crystal; system; method; remark; result
free-standing (101) slab of polar orthorhombic (Pca21) HfO2 with 8 cation layers; polar c axis, coverage of 1 HF per 36 Å² on each face; HSE06 on r²SCAN+rVV10 geometries; "not checked against measurements; includes the effect of the field from its faces' net charge"; "surface excess energy per unit area relative to the parent crystal and gaseous HF at 0 K, averaged over both sides 0.646 J/m²; relative energy (references: bulk monoclinic P21/c and free HF, 0 K) 256.0 meV per cation; adsorption energy per HF relative to the bare film (negative if favorable) -2.901 eV"
a free-standing (001) film of 4 cation layers cut from polar orthorhombic (Pca21) Hf0.5Zr0.5O2; polar axis c, Hf and Zr in alternate planes, bare, faces named by its polarization as cut; HSE06 on r²SCAN+rVV10 geometries; "not checked against measurements; the film left that phase as it relaxed, and what it became depends on the search"; "surface excess energy per unit area relative to the parent crystal, averaged over both sides 1.357 J/m²; energy difference E − Em (m: bulk monoclinic P21/c phase) 627.0 meV per cation; vacuum-level shift on going from the negatively to the positively polarised face 0.00 eV"
free-standing (101) slab of polar orthorhombic (Pca21) ZrO2 with 8 cation layers; polar c axis, 3 O replaced by NH per 37 Å² cell on each surface, faces labeled by the as-cut polarization; r²SCAN+rVV10; "not checked against measurements; the film left that phase as it relaxed, and what it became depends on the search"; "surface excess energy per unit area, averaged over the top and bottom surfaces and referenced to the crystal and free NH3 and H2O at 0 K 3.210 J/m²; relative energy ΔE with the bulk m-phase (P21/c) and isolated NH3 and H2O at 0 K as reference states 963.4 meV per cation; ΔE per O → NH substitution vs. the bare slab (NH3 in, H2O out, negative if favorable) 0.823 eV"
(001) slab in vacuum with 2 cation layers cleaved from bulk θ-Al2O3 (space group C2/m); Miller indices referred to a 11.8 × 2.9 × 5.6 Å cell, clean surface; one-shot HSE06 on r²SCAN+rVV10 orbitals and geometries; "not checked against measurements; the film left that phase as it relaxed, and what it became depends on the search"; "surface excess energy per unit area relative to the parent crystal, averaged over both sides 1.021 J/m²; energy relative to the bulk α (corundum, R-3c) phase 589.9 meV per cation"